Simulation summary

Bi₂Te₃ in R-3m, 2D form, 2 layers
functional: PBE+D3(BJ)
mean nearest-neighbour (NN) spacing: 3.093 Å
z_max − z_min of the atomic positions: 17.68 Å
average spacing between adjacent layers: 10.14 Å

tetragonal SiS2 in I-42d, (110) surface, 7.8 Å film
functional: DFT-LDA
remark: doubtful: it includes the strain energy of another functional's geometry
specific surface energy: 0.81 J/m²

RbF, slab model of the (001) surface, about 11 Å thick, with K for the outermost Rb
functional: PBE+D3
electron affinity (EA): 0.87 eV

RhCuAl₂ in Pmm2
functional: r²SCAN
N(E) within ~0.4 eV of EF: 0.295 states/eV per atom

Al2PAs in P3m1, (11-20) surface, 9.8 Å film
functional: HSE06@PBE
computed direct gap Eg,dir: 2.484 eV

SnMoS₄ in P-6m2
functional: DFT-LDA
computed HOMO-LUMO gap: 0.000 eV

Ag₃Pd in Pm-3m
functional: EAM (force field)
isotropic aggregate VS: 1.833 km s⁻¹
Debye characteristic temperature from elastic data: 241.8 K

ordered KMg₀.₅Zn₀.₅F₃ in Fm-3m
functional: PET-MAD-S 1.6 (machine-learned potential)
ΔHf: -3.23 eV per atom